At the rev-vdW-DF2 level, the bond scission of adsorbed Ir(CH2CHCH2)3 that gives Ir(CH2CHCH2)2(CH2CHCH)* and H* on iridium (211) (remark: this method puts whole depositions too far uphill) shows a ΔE of reaction with adsorbates at infinite separation of -0.81 eV. At the ωB97X-D3(BJ) level, the reactant complex of the gas-phase reaction WCl5 + cyclo[NHSiH2NHSiH2] → W(cyclo[NSiH2NHSiH2])Cl4 + HCl (doublet; second reactant: a molecular model of a silazane ring of two Si; surface modeled: silicon nitride) shows a total Hirshfeld charge of the reactant 1 fragment of -0.15 e and an integrated spin density on the atoms of reactant 1 of 0.98. At the r²SCAN+rVV10 with PBEsol's Born charges and ε∞ level, a (001) superlattice of perovskite SrTiO3 and BaZrO3 (1 and 1 cation planes in turn, stress-free, space group Pc, pseudocubic axes a ≤ b, single domain at 0 K and fixed strain) (remark: this method missed its lab check; the cell is polar, so this may be a frozen ferroelectric's response; omits the quantum motion that keeps real SrTiO3 non-polar) shows an avg. static dielectric constant κ of 41.1, a zero-frequency relative permittivity along the layer normal of 49.7, a static εr (E ∥ a) of 36.8, a static dielectric tensor component εbb of 36.8 and a static relative permittivity along the c axis of 49.7. At the DFT-r2SCAN level, an O atom (bonded to 1 In, 1 Ga and 2 Zn; 3.48 Å from the defect) at interstitial H (charge +1; as a hydroxyl; nearest metals Ga at 2.5 Å, In at 2.7 Å, Zn at 3.0 Å, In at 3.2 Å and Ga at 3.6 Å) in amorphous InGaZnO4 (cooled at 270 K/ps) (remark: such values missed their lab check; a learned potential made the glass; the sign means little, as η is near 1) shows a ¹⁷O QCC (C_Q) of -3.34 MHz and a quadrupolar asymmetry of 0.97. At the transition-state theory on HSE06-D3(BJ)//r²SCAN+rVV10 with a CCSD(T) cluster correction level, the etch step (*O)2SiF2 + ClF3(g) → (*O)SiF3 + *OClF2 (ClF3 breaking the Si-O back bond; once the site has reacted with 1 HF) on α-cristobalite SiO2(101) surface with a coverage of 4.9 F/nm² (1.63 nm² cell) (remark: r2SCAN+rVV10 missed its lab check on barriers; a lower path may exist) shows a log10(r/s⁻¹) for barrier crossing per vacant site from the gas at 1 Torr and 25 °C of -11.6, a log10(r/s⁻¹) for barrier crossing per vacant site from the gas at 1 Torr and 250 °C of -6.5, a log10(r/s⁻¹) for barrier crossing per vacant site from the gas at 1 Torr and 600 °C of -3.6, a log10 k (k in s⁻¹, reaction from the adsorbed state, 25 °C) of -4.5, a log10 k (k in s⁻¹, reaction from the adsorbed state, 250 °C) of 2.2 and a log10 k (k in s⁻¹, reaction from the adsorbed state, 600 °C) of 5.7. At the rev-vdW-DF2 on r²SCAN+rVV10 geometries level, the reaction Si-O + NH3 → Si-NH2 + H-O of one molecule with one Si-O bond in organosilicate glass (SiCOH) with one methyl group to each Si (modelled as Si22C22O33H66) (mean over 3 typical bonds) (remark: the same calculation in r2SCAN+rVV10 missed its lab check on reaction energies; the glass is a bond-switching model) shows a reaction energy ΔE referenced to the isolated molecule and the bare glass, negative if favorable of 0.51 eV. According to DD-r²SCAN, Ge on Si's site next to a vacancy of Si in diamond cubic Si in Fd-3m (net spin 0 μB at charge +2 and 1 μB at charge +1) (remark: such values missed their lab check) has a Franck–Condon energy EFC in final charge state +2, from the ground-state geometry of initial charge state +1 of 0.10 eV, a SHR in charge state +2, from the geometry of charge state +1 of 7.5, a ħΩ (charge +2, +2/+1 configuration coordinate) of 14 meV, a Franck–Condon energy EFC in final charge state +1, from the ground-state geometry of initial charge state +2 of 0.10 eV, a SHR in charge state +1, from the geometry of charge state +2 of 7.4 and a ħΩ (charge +1, +2/+1 configuration coordinate) of 13 meV. According to r²SCAN ΔSCF, an O atom (neighbours In at 2.10 Å (which has 5 O), In at 2.12 Å (5 O), In at 2.12 Å (5 O), In at 2.52 Å (6 O); 2.74 Å from the defect) at an O vacancy (charge +2; the missing O was bonded to 3 In and 1 Zn; nearest metals In at 2.3 Å, In at 2.4 Å, In at 2.4 Å, Zn at 2.7 Å and Ga at 3.6 Å) in a-In–Ga–Zn–O with cation ratio In:Ga:Zn = 4:1:1 (remark: not checked against measurements; a learned potential made the glass; includes a lasting rearrangement of the glass; without the cell's charged background, about 0.2 eV higher per unit of positive charge) has a core-electron binding energy shift ΔCEBE of O 1s from the O mean in the defect-free film of 0.19 eV.